DFT results

Compound; Case; Functional; Remark; Result
Zn on Si's site near the interface of amorphous SiO2 on amorphous InGaZnO4; 2.1 Å into the amorphous SiO2 from interface 2, at a site bonded to 4 O; HSE06; one site in one model; "total spin magnetization in charge state 0 0.00 μB; minimum bond length at the Zn atom (Zn–O bond), charge state 0 1.866 Å; intrinsic atomic orbital (IAO) partial charge of Zn in charge state 0 1.53 e"
N vacancy with 2 H atoms added near the interface between Al2O3 and GaN(0001); depth 4.1 Å in the GaN, Ga-polar (0001) face against Al2O3, interface 1; HSE06; one site in one model; total spin magnetization in charge state +3 0.00 μB
interstitial Ge near the interface of HfO2/SiO2 on Si0.75Ge0.25(001) strained to Si; 7.0 Å into the Si0.75Ge0.25 from interface 4, the lower (001) face of Si0.75Ge0.25 against SiO2, bonded to 2 Ge + 4 Si at charge +2, bonded to 3 Si at charge -2; HSE06; one site in one model; "total spin magnetization in charge state +1 1 μB; minimum bond length at the Ge atom (Ge–Si bond), charge state +1 2.387 Å; intrinsic atomic orbital (IAO) partial charge of Ge in charge state +1 0.04 e; maximum Hirshfeld spin moment on a single atom (Si), charge state +1 0.30 μB"
interstitially incorporated H close to where the SiO2 film meets the 4H-SiC(1-100) substrate; 1.7 Å deep in the amorphous SiO2 measured from interface #1, number of O bonds 1 for charge +1 e and 1 for charge -1 e; HSE06; one site in one model; "total spin magnetization in charge state +1 0.00 μB; minimum bond length at the H atom (H–O bond), charge state +1 0.999 Å; intrinsic atomic orbital (IAO) partial charge of H in charge state +1 0.40 e"
interstitial O near the interface of orthorhombic Hf0.5Zr0.5O2(100) on amorphous SiO2; 4.4 Å into the amorphous SiO2 from interface 1, bonded to 2 Si at charge 0, bonded to 2 Si at charge -2; HSE06; "one site in one model; the defect moves or rebonds away from this site"; "total spin magnetization in charge state 0 0.00 μB; minimum bond length at the O atom (O–Si bond), charge state 0 1.617 Å; intrinsic atomic orbital (IAO) partial charge of O in charge state 0 -0.92 e"
O vacancy with added H and NH2 near the interface of SiO2 on Si(001) (model 2); in the silicon, 0.8 Å away from interface 1; HSE06; one site in one model; total spin magnetization in charge state 0 0.00 μB
nitrogen substituting for oxygen near the interface of amorphous Al2O3 on amorphous InGaZn4O7; mixed Ga/In/Zn coordination (1/1/2), 6.4 Å inside a-InGaZn4O7 from interface 1; HSE06; one site in one model; "total spin magnetization in charge state +5 0.00 μB; minimum bond length at the N atom (N–O bond), charge state +5 1.231 Å; intrinsic atomic orbital (IAO) partial charge of N in charge state +5 0.25 e"
O-deficient site (V_O) with added N close to the a-HfO2/a-Al2O3 interface; 0.1 Å from interface 1 on the amorphous Al2O3 side; HSE06; "one site in one model; the defect moves or rebonds away from this site; its depth differs with its charge"; "total spin magnetization in charge state +4 1 μB; minimum bond length at the N atom (N–O bond), charge state +4 1.303 Å; intrinsic atomic orbital (IAO) partial charge of N in charge state +4 0.15 e; maximum Hirshfeld spin moment on a single atom (N), charge state +4 0.55 μB"
near-interface V_N in a pseudomorphic Al0.5Ga0.5N/GaN(0001) heterostructure; 3.6 Å into the GaN from interface 2 (N-face (000-1) GaN against Al0.5Ga0.5N), site bonded to 4 Ga; HSE06; one site in one model; "total spin magnetization in charge state -1 0.00 μB; nearest Ga–Ga spacing across the vacancy for q = -1 2.66 Å"
an As dangling bond (backed by three Ga) with added H near the interface of HfO2 on GaAs(110); 1.1 Å into the GaAs from interface 2, the lower (110) face of GaAs against HfO2; HSE06; "one site in one model; its depth differs with its charge"; total spin magnetization in charge state -2 0.00 μB
a-SiOₓ, x = 1.5, with a single W interstitial; charge: +1, configurational average over supercells; r2SCAN; "the glass is a bond-switching model; an electronic state is unsure"; "total magnetic moment at the transition state of migration 1 μB; distance from W to its nearest atom at the transition state of migration 1.87 Å; glass strain energy at the top of the migration barrier 5.86 eV"
O-deficient site (V_O) with added F close to the a-HfO2/a-SiO2 interface; 2.7 Å from interface 1 on the amorphous HfO2 side; HSE06; one site in one model; "total spin magnetization in charge state +1 0.00 μB; minimum bond length at the F atom (F–Hf bond), charge state +1 2.173 Å; intrinsic atomic orbital (IAO) partial charge of F in charge state +1 -0.50 e"
an N vacancy with added F near the interface of SiO2 on GaN(1-100); 0.5 Å into the GaN from interface 1; HSE06; one site in one model; "total spin magnetization in charge state +2 0.00 μB; minimum bond length at the F atom (F–Si bond), charge state +2 1.770 Å; intrinsic atomic orbital (IAO) partial charge of F in charge state +2 -0.46 e"
zinc substituting for aluminum near the interface of amorphous Al2O3 on amorphous InGaZnO4; distance to interface 1 = 0.9 Å, in a-Al2O3, O coordination number 4; HSE06; one site in one model; "total spin magnetization in charge state 0 1 μB; minimum bond length at the Zn atom (Zn–O bond), charge state 0 1.897 Å; intrinsic atomic orbital (IAO) partial charge of Zn in charge state 0 1.56 e; maximum Hirshfeld spin moment on a single atom (O), charge state 0 0.45 μB"
near-interface V_Ga-H defect in an Al2SiO5/GaN(0001) stack; depth 3.5 Å in the GaN, Ga-polar (0001) face against Al2SiO5, interface 1; HSE06; "one site in one model; the defect moves or rebonds away from this site"; "total spin magnetization in charge state +3 1 μB; minimum bond length at the H atom (H–N bond), charge state +3 1.041 Å; intrinsic atomic orbital (IAO) partial charge of H in charge state +3 0.29 e; maximum Hirshfeld spin moment on a single atom (N), charge state +3 0.55 μB"
a Si dangling bond (backed by two Si and one Ge) with added H near the interface of nitrided SiO2 on Si0.75Ge0.25(110) strained to Si; 0.7 Å into the Si0.75Ge0.25 from interface 1; HSE06; one site in one model; total spin magnetization in charge state 0 0.00 μB